Simulation summary

ordered Cs0.5K0.5Sc4TiB8O2 [P2/m] was studied in r2SCAN+rVV10, where its net magnetization equals 0.0 Bohr magnetons per atom.